Calculated properties

gaseous Zn(O2CH)2, name: bis(formato)zinc / binary-encounter-Bethe (BEB) theory on G0W0 levels//ωB97X-D3(BJ) (remark: not checked against measurements) / total EI cross section (12 eV) 0.0346 Å² / total EI cross section (15 eV) 0.865 Å² / total EI cross section (20 eV) 2.80 Å² / total EI cross section (30 eV) 6.36 Å² / total EI cross section (50 eV) 10.1 Å² / total EI cross section (70 eV) 11.6 Å²
Se substituting for Cu at the Σ5 (210)[001] symmetric tilt grain boundary in fcc Cu, one Se atom per 0.14 nm² of boundary, pulled along its normal at 0 K with the lateral lattice held, 30-site bicrystal 3.6 Å across at its narrowest with boundaries 12 Å apart / r2SCAN meta-GGA (remark: not checked against measurements; the boundary with Se gave way in part first, so it may depend much on the loading steps) / gain in theoretical tensile strength over the clean boundary (negative if weakened) -24.4 %
R3m InGaZnO4 with 11.1% of the Zn atoms replaced by Y (1.4×10²¹ cm⁻³), periodically doped crystal, Ga and Zn segregated by layer, neutral dopants, cell held at the pristine r2SCAN size and shape, no spin-orbit interaction / TASK on r²SCAN geometries (remark: not checked against measurements) / free-electron-to-donor ratio n/N_D 1
amorphous Ga-Zn oxide (Ga:Zn = 1:1), O atom (neighbours Ga at 1.93 Å (which has 4 O), Zn at 2.00 Å (4 O), Zn at 2.04 Å (4 O), Ga at 2.14 Å (4 O); 2.56 Å from the defect) at an O vacancy holding one H (charge +1; as H on metal; the missing O was bonded to 3 Ga; nearest metals Ga at 1.9 Å, Ga at 2.4 Å, Ga at 2.8 Å, Zn at 2.9 Å and Zn at 3.4 Å) / LAK on r²SCAN geometries (remark: such values missed their lab check; a learned potential made the glass) / ¹⁷O quadrupole coupling constant (C_Q) 1.79 MHz / asymmetry parameter η of the electric field gradient tensor 0.34
the reaction H2* → 2 H* on Al/Rh-terminated RhAl(110) precovered with 6.9 Cl per nm², 1.01 nm² cell / rev-vdW-DF2 (remark: this method missed its lab check on clean surfaces' barriers; any barrier to entering the layer is left out) / TS energy vs. gas-phase reactant -0.26 eV
the aqueous cleavage of the Sn-O bond of Sn(CH3)(OH)2-OSn(OH)2CH3 (a cluster model of a tin-oxo resist) by H2O2 (keeping its O-O bond), 3 further explicit waters, etchant at 1 mol/L, a path on which the metal first binds the new group / LC-ωPBE-D3(BJ)/SMD//B3LYP-D4 (remark: this method missed its lab check; the metal has fewer neighbors than in many solids, so may react far more easily than its film; the metal may hold too few waters; ωB97M-V's barriers on metals are below measured ones; forms with a further bridge, which can be much lower, were left out) / ΔG‡ at 25 °C (maximum rise in G from the reactants or any prior minimum) 15.7 kJ/mol / log10 of the pseudo-first-order Eyring rate constant per bond in s⁻¹ at 25 °C and 1 mol/L etchant 10.0
monoclinic HfO2 (P21/c), In on Hf's site next to Sn on Hf's site, charge 0, spin 1/2, about C1 symmetry, nucleus: Hf with 7 O at 2.04 to 2.22 Å, 2.22 Å from the atom with the most spin / HSE06 hybrid DFT (remark: a lower, rearranged state exists; the isotropic part lacks core polarization) / ¹⁷⁷Hf Fermi contact hyperfine interaction -15.2 MHz / axial part (A∥ − A_iso)/2 of the ¹⁷⁷Hf hyperfine tensor -0.71 MHz
luzonite Ga3AlAs4 (P-43m, #215), F-on-As substitution (FAs), atomically ordered alloy / HSE06 hybrid DFT / most positive stable charge state 2 e
gaseous TiCpBr3, name: tribromo(cyclopentadienyl)titanium / binary-encounter-Bethe (BEB) theory on G0W0 levels//ωB97X-D3(BJ) (remark: not checked against measurements) / total EI cross section (10 eV) 0.219 Å² / total EI cross section (12 eV) 1.98 Å² / total EI cross section (15 eV) 6.21 Å² / total EI cross section (20 eV) 12.8 Å² / total EI cross section (30 eV) 21.2 Å² / total EI cross section (50 eV) 27.3 Å²
amorphous In-Ga-O with In:Ga = 2:1, O atom (bonded to 3 In; 2.91 Å from the defect) at two interstitial H from a split H2 (charge 0; as one H on metal and a hydroxyl; the metals nearest to either H are In at 1.7 Å, Ga at 2.5 Å, In at 2.7 Å, In at 2.8 Å and In at 3.0 Å) / r2SCAN meta-GGA (remark: such values missed their lab check; a learned potential made the glass) / ¹⁷O quadrupole coupling constant (C_Q) 5.08 MHz / asymmetry parameter η of the electric field gradient tensor 0.30
α-cristobalite SiO2(101) with a single-silanol density of 4.9 nm⁻², band of the Si-O stretch of O bonded to Hf and Si (mixed with the Hf-O stretch of O bonded to Hf and Si; one mode per cell) at the reacting site after the step O-Hf(NEtMe)(OH)2* + H2O → O-Hf(OH)3* + HNEtMe (earlier: Hf(NEtMe)4 binds at O-H and loses NEtMe as HNEtMe, then H2O replaces the grafted group's NEtMe with OH, releasing HNEtMe (twice)), lateral cell size 1.6 nm² / DFT (PBEsol) (remark: not checked against measurements; the product may have lower forms; rough, from few k-points) / total in-plane IR intensity per cell (both components added) 110 km/mol
IrF6 adsorbed on Si-terminated IrSi(011) (axes b < a < c) precovered with 7.6 I per nm², simulation cell of 1.57 nm² in the surface plane / rev-vdW-DF2 (remark: this method missed its lab check on clean surfaces; the layer rearranges into a higher form than its reference, and a lower one may exist) / binding energy to the surface (negative if bound) -2.43 eV